Simulation summary

r²SCAN run on hexagonal HfReSi (P6̄2m) finished: calculated density = 13.89 g cm⁻³, formation energy ΔE_cp relative to the most competing phases = -226 meV/atom, atomization energy per atom = 7.03 eV/atom, density of states at the Fermi level = 0.22 per eV per atom
r²SCAN, of the electrons alone, at long wavelengths run on LiMgZn3P3 (Cm) finished: birefringence δ = 0.016, index of refraction (n) = 3.014